DFT results

According to ωB97X-D3(BJ), the product complex of the gas-phase ligand exchange WH3Br2 + AlH3 → WH4Br + AlH2Br (doublet) has a W–Br distance (bond broken in the reaction) of 4.25 Å, a Mayer bond order of the reaction's scissile W–Br bond of 0.03, an Al–H distance (bond broken in the reaction) of 2.06 Å, a Mayer bond order of the reaction's scissile Al–H bond of 0.15, a W-H bond distance (bond that forms during the reaction) of 1.70 Å and a Mayer bond order of the new W–H bond made by the reaction of 0.79.